DFT results

According to r²SCAN + spin-orbit coupling, electrons in the conduction band of ordered BaTe0.75Se0.25 (space group Cmmm) has a highest power factor over relaxation time (300 K) of 10 ×10¹⁰ W/(m K² s), a highest power factor over relaxation time (600 K) of 29 ×10¹⁰ W/(m K² s) and a highest power factor over relaxation time (900 K) of 52 ×10¹⁰ W/(m K² s).

At the HSE06 + spin-orbit coupling level, holes in ZnGaAlTe3Se (space group P1) shows a highest power factor over relaxation time (300 K) of 7.0 ×10¹⁰ W/(m K² s), a highest power factor over relaxation time (600 K) of 25 ×10¹⁰ W/(m K² s) and a highest power factor over relaxation time (900 K) of 43 ×10¹⁰ W/(m K² s).

According to r²SCAN + spin-orbit coupling, electrons in the conduction band of ordered Mg0.5Cd0.5Te0.5Se0.5 (space group I212121) has a highest power factor over relaxation time (300 K) of 1.7 ×10¹⁰ W/(m K² s), a highest power factor over relaxation time (600 K) of 4.6 ×10¹⁰ W/(m K² s) and a highest power factor over relaxation time (900 K) of 8.2 ×10¹⁰ W/(m K² s).

According to r²SCAN + spin-orbit coupling, holes in AgAlO2 (space group P63/mmc) has a highest power factor over relaxation time (300 K) of 59 ×10¹⁰ W/(m K² s), a highest power factor over relaxation time (600 K) of 92 ×10¹⁰ W/(m K² s) and a highest power factor over relaxation time (900 K) of 110 ×10¹⁰ W/(m K² s).

According to r²SCAN + spin-orbit coupling, holes in MgSiF6 (space group R-3) (remark: The holes are so heavy that they may hop rather than move in bands, which the calculation assumes) has a highest power factor over relaxation time (300 K) of 18 ×10¹⁰ W/(m K² s), a highest power factor over relaxation time (600 K) of 20 ×10¹⁰ W/(m K² s) and a highest power factor over relaxation time (900 K) of 18 ×10¹⁰ W/(m K² s).

According to HSE06 + spin-orbit coupling, valence-band holes in WMgYNaO6 (space group P21) (remark: The holes are so heavy that they may hop rather than move in bands, which the calculation assumes) has a highest power factor over relaxation time (300 K) of 7.8 ×10¹⁰ W/(m K² s), a highest power factor over relaxation time (600 K) of 9.9 ×10¹⁰ W/(m K² s) and a highest power factor over relaxation time (900 K) of 10 ×10¹⁰ W/(m K² s).

According to r²SCAN + spin-orbit coupling, valence-band holes in ordered Hg0.75Cd0.25Se (space group Pmn21) (remark: The undoped crystal's own electrons and holes change the coefficient by 10 μV/K or more up to 10¹⁹ per cm³ at 300 K, up to 10²⁰ at 600 K and up to 10²⁰ at 900 K, and the second set's often at heavier doping and lower temperature too. Those values, of which some even have their sign reversed, hang on the gap, and on giving electrons and holes the same relaxation time. r2SCAN can close a real gap. HSE06 gives these bands a gap of 0.21 eV) has a highest power factor over relaxation time (with a coefficient of at least 100 microvolt per K, 300 K) of 4.3 ×10¹⁰ W/(m K² s) and a highest power factor over relaxation time (with a coefficient of at least 100 microvolt per K, 600 K) of 18 ×10¹⁰ W/(m K² s).

According to HSE06 + spin-orbit coupling, electrons in the conduction band of Zr2Ca3O7 (space group Cmcm) has a highest power factor over relaxation time (300 K) of 5.3 ×10¹⁰ W/(m K² s), a highest power factor over relaxation time (600 K) of 14 ×10¹⁰ W/(m K² s) and a highest power factor over relaxation time (900 K) of 25 ×10¹⁰ W/(m K² s).

At the HSE06 + spin-orbit coupling level, electrons in the conduction band of HfSe3 (space group P21/m) shows a highest power factor over relaxation time (300 K) of 25 ×10¹⁰ W/(m K² s), a highest power factor over relaxation time (600 K) of 62 ×10¹⁰ W/(m K² s) and a highest power factor over relaxation time (900 K) of 120 ×10¹⁰ W/(m K² s).

At the r²SCAN + spin-orbit coupling level, valence-band holes in V2Ta2SrO11 (space group Cm) shows a highest power factor over relaxation time (300 K) of 9.8 ×10¹⁰ W/(m K² s), a highest power factor over relaxation time (600 K) of 21 ×10¹⁰ W/(m K² s) and a highest power factor over relaxation time (900 K) of 28 ×10¹⁰ W/(m K² s).

At the r²SCAN + spin-orbit coupling level, electrons in the conduction band of HfPdBa2O6 (space group Fm-3m) shows a highest power factor over relaxation time (300 K) of 49 ×10¹⁰ W/(m K² s), a highest power factor over relaxation time (600 K) of 100 ×10¹⁰ W/(m K² s) and a highest power factor over relaxation time (900 K) of 140 ×10¹⁰ W/(m K² s).

According to r²SCAN + spin-orbit coupling, valence-band holes in MoInO4F (space group C2/m) (remark: The holes are so heavy that they may hop rather than move in bands, which the calculation assumes) has a highest power factor over relaxation time (300 K) of 14 ×10¹⁰ W/(m K² s), a highest power factor over relaxation time (600 K) of 18 ×10¹⁰ W/(m K² s) and a highest power factor over relaxation time (900 K) of 17 ×10¹⁰ W/(m K² s).

According to HSE06 + spin-orbit coupling, valence-band holes in TeO2 (space group P-1) has a highest power factor over relaxation time (300 K) of 17 ×10¹⁰ W/(m K² s), a highest power factor over relaxation time (600 K) of 21 ×10¹⁰ W/(m K² s) and a highest power factor over relaxation time (900 K) of 21 ×10¹⁰ W/(m K² s).

At the r²SCAN + spin-orbit coupling level, holes in Ge4Se3S (space group Pmn21) (remark: The undoped crystal's own electrons and holes change the coefficient by 10 μV/K or more up to 10¹⁸ per cm³ at 900 K, and the second set's often at heavier doping and lower temperature too. Those values hang on the gap, and on giving electrons and holes the same relaxation time. r2SCAN usually makes a gap too narrow. HSE06 gives these bands a gap of 1.11 eV) shows a highest power factor over relaxation time (with a coefficient of at least 100 microvolt per K, 300 K) of 18 ×10¹⁰ W/(m K² s).

According to r²SCAN + spin-orbit coupling, electrons in the conduction band of SnCu2BaS4 (space group C2) has a highest power factor over relaxation time (300 K) of 2.4 ×10¹⁰ W/(m K² s), a highest power factor over relaxation time (600 K) of 6.1 ×10¹⁰ W/(m K² s) and a highest power factor over relaxation time (900 K) of 10 ×10¹⁰ W/(m K² s).

At the HSE06 + spin-orbit coupling level, electrons in the conduction band of TaCa2Na3O6 (space group Fddd) shows a highest power factor over relaxation time (300 K) of 8.4 ×10¹⁰ W/(m K² s), a highest power factor over relaxation time (600 K) of 18 ×10¹⁰ W/(m K² s) and a highest power factor over relaxation time (900 K) of 23 ×10¹⁰ W/(m K² s).

At the r²SCAN + spin-orbit coupling level, electrons in the conduction band of LaGa3B4O12 (space group R32) shows a highest power factor over relaxation time (300 K) of 7.2 ×10¹⁰ W/(m K² s), a highest power factor over relaxation time (600 K) of 8.6 ×10¹⁰ W/(m K² s) and a highest power factor over relaxation time (900 K) of 7.7 ×10¹⁰ W/(m K² s).

At the r²SCAN + spin-orbit coupling level, electrons in the conduction band of BiSb3Te3S3 (space group Cm) (remark: The undoped crystal's own electrons and holes change the coefficient by 10 μV/K or more up to 10¹⁹ per cm³ at 600 K and up to 10¹⁹ at 900 K, and the second set's often at heavier doping and lower temperature too. Those values hang on the gap, and on giving electrons and holes the same relaxation time. r2SCAN usually makes a gap too narrow. HSE06 gives these bands a gap of 0.27 eV) shows a highest power factor over relaxation time (with a coefficient of at least 100 microvolt per K, 300 K) of 2.0 ×10¹⁰ W/(m K² s), a highest power factor over relaxation time (with a coefficient of at least 100 microvolt per K, 600 K) of 7.5 ×10¹⁰ W/(m K² s) and a highest power factor over relaxation time (with a coefficient of at least 100 microvolt per K, 900 K) of 25 ×10¹⁰ W/(m K² s).

According to r²SCAN + spin-orbit coupling, electrons in the conduction band of InBiO3 (space group Pnma) has a highest power factor over relaxation time (300 K) of 11 ×10¹⁰ W/(m K² s), a highest power factor over relaxation time (600 K) of 24 ×10¹⁰ W/(m K² s) and a highest power factor over relaxation time (900 K) of 31 ×10¹⁰ W/(m K² s).

At the HSE06 + spin-orbit coupling level, electrons in the conduction band of ordered CuIn0.5Ga0.5TeSe (space group C2) shows a highest power factor over relaxation time (with a coefficient of at least 100 microvolt per K, 300 K) of 1.2 ×10¹⁰ W/(m K² s), a highest power factor over relaxation time (with a coefficient of at least 100 microvolt per K, 600 K) of 3.3 ×10¹⁰ W/(m K² s) and a highest power factor over relaxation time (with a coefficient of at least 100 microvolt per K, 900 K) of 16 ×10¹⁰ W/(m K² s).

According to r²SCAN+U + spin-orbit coupling, valence-band holes in W3Ca2O8 (space group Cm) has a highest power factor over relaxation time (300 K) of 13 ×10¹⁰ W/(m K² s), a highest power factor over relaxation time (600 K) of 18 ×10¹⁰ W/(m K² s) and a highest power factor over relaxation time (900 K) of 19 ×10¹⁰ W/(m K² s).

At the r²SCAN + spin-orbit coupling level, valence-band holes in phase III Na2SO4 shows a highest power factor over relaxation time (300 K) of 7.4 ×10¹⁰ W/(m K² s), a highest power factor over relaxation time (600 K) of 15 ×10¹⁰ W/(m K² s) and a highest power factor over relaxation time (900 K) of 17 ×10¹⁰ W/(m K² s).

At the HSE06 + spin-orbit coupling level, electrons in pyrargyrite (Ag3SbS3) (space group R3c) shows a highest power factor over relaxation time (300 K) of 9.8 ×10¹⁰ W/(m K² s), a highest power factor over relaxation time (600 K) of 27 ×10¹⁰ W/(m K² s) and a highest power factor over relaxation time (900 K) of 42 ×10¹⁰ W/(m K² s).

According to r²SCAN + spin-orbit coupling, electrons in the conduction band of Sr2CaB2O6 (space group C2/m) has a highest power factor over relaxation time (300 K) of 3.3 ×10¹⁰ W/(m K² s), a highest power factor over relaxation time (600 K) of 9.1 ×10¹⁰ W/(m K² s) and a highest power factor over relaxation time (900 K) of 16 ×10¹⁰ W/(m K² s).